| formula | space group | case | functional | remark | result |
|---|---|---|---|---|---|
| VAlO3 | R-3, #148 | - | PET-OMat-S (machine-learned potential) | - | volume 9.7 Å³ per atom |
| In4Se3S | Cm | sheet, 1 layer | r²SCAN+D3(BJ) | doubtful | electron affinity 4.20 eV |
| 2H ε-gallium monoselenide | - | ultrathin sheet, layer number N = 1 | MACE-MPA-0 (machine-learned potential) | doubtful: it includes the strain energy of another functional's geometry | energy of formation -0.61 eV per atom |
| Fe2Co4Ni | C2/m, #12 | - | GGA-PBEsol | - | energy of formation 0.03 eV per atom |